Computed values

## initial complex formed by InCl<sub>3</sub> and SiHCl<sub>3</sub> en route to In(SiCl<sub>3</sub>)Cl<sub>2</sub> and HCl via gas-phase silylation, singlet state
ωB97X-D3(BJ) results
indium–chlorine distance for the bond that the reaction cleaves: 2.31 angstrom
Mayer bond order for the indium–chlorine bond that undergoes cleavage in the reaction: 0.99
hydrogen–silicon distance for the bond that the reaction cleaves: 1.46 angstrom
Mayer bond order for the hydrogen–silicon bond that undergoes cleavage in the reaction: 0.93
d(In–Si) for the bond formed by the reaction: 3.65 angstrom
In-Si MBO (bond formed on reaction): 0.02

## gaseous InCl2(NMe3)⁻, singlet, anion of: dichloro(trimethylamine)indium
ωB97X-D3(BJ) results
distance between the central In atom and a coordinating Cl atom: 2.600 angstrom
d(In–N): 2.749 angstrom
chlorine–indium–chlorine angle: 100 degrees
Cl–In–N valence angle: 82 degrees

## gaseous InCl(OH2)⁺, doublet, cation of: aquachloroindium
ωB97X-D3(BJ) results
d(In–Cl): 2.282 angstrom
d(In–O): 2.262 angstrom
Cl–In–O valence angle: 98 degrees

## gaseous InCl(OH), name: chloro(hydroxo)indium
ωB97X-D3(BJ) results
d(In–Cl): 2.339 angstrom
d(In–O): 1.997 angstrom
Cl–In–O valence angle: 115 degrees